First-principles data

- interstitial-type O defect near the boundary of non-crystalline HfO$_{2}$ on non-crystalline InGaZn$_{4}$O$_{7}$, z = 1.9 Å into a-HfO$_{2}$ (z = 0 at interface 1), bonding neighbors: q = +2, 2 Hf + 1 O, and q = -2, 4 Hf: HISS (remark: one site in one model; not converged with the cell's size; the same calculation in HSE06 missed its lab check) E$_{t}$ − E$_{v}$ (+2/+1), a-InGaZn$_{4}$O$_{7}$ 1.31 eV
- oxygen-vacancy–hydrogen complex near the interface of an amorphous Al$_{2}$O$_{3}$ film on amorphous InGaZn$_{4}$O$_{7}$, in the amorphous InGaZn$_{4}$O$_{7}$, 1.0 Å away from interface 1: TASK (remark: one site in one model; the passivant doesn't stay bonded at the defect; includes a wider rearrangement of the stack; its depth differs with its charge; the same calculation in HSE06 missed its lab check) E$_{t}$ − E$_{v}$ (+3/+1), a-InGaZn$_{4}$O$_{7}$ 1.24 eV